Simulation summary

In₂BP₂As (Cm, no. 8) | r²SCAN | mean distance from the B site to its 4 nearest neighbours 2.106 Å